Computed values

Q: What does r2SCAN meta-GGA give for CdIn2SiAs4 (I-42m)?
A: The density is 5.31 g/cm³, the energy above competing phases is 5 meV/atom and the cohesive energy is 3.04 eV/atom.

Task: estimate the r²SCAN+U result for LaNiO2(O2) (P-1).
Answer: density 5.62 g/cm³ and energy above competing phases 169 meV/atom